Simulation summary

[rev-vdW-DF2] rhombohedral MoSTe [R3m], -1.6% (0001) biaxial strain: lowest optical phonon at the zone centre (negative if imaginary) = 159.4 cm⁻¹
[HSE06] hexagonal Ba6GeN2Te [P-6m2]: computed smallest direct gap = 0.769 eV
[PBE+D3(BJ)] trigonal W3ReS4Se4 [P3m1]: formation energy = -0.63 eV/atom
[GLLB-SC] trigonal Ca2NF [P-3m1] (remark: doubtful): hole mass (harmonic mean over directions) = 1.767 m_e
[r²SCAN+rVV10] monoclinic Ge4SSeTe2 [Pm]: mean electron effective mass = 0.34 m_e
[PBE] monoclinic Na4AuCuP2 [C2/m], -1.5% (100) biaxial strain: volume = 20.4 Å³/atom
[SevenNet-0 (machine-learned potential)] monoclinic InSc3O6 [Cm]: bulk modulus = 138 GPa
[HSE06@PBE] MoS2, atomically thin sheet, biaxial in-plane strain ε = +1.2%: computed band gap = 2.16 eV